Simulation summary

* ZnSiO3 (C2/m): PBE+D3(BJ) average Zn-site bond length (5 nearest neighbors) 2.066 Å